[r2SCAN meta-GGA] Ti₂BN in I4₁/amd: volume = 10 Å³ per atom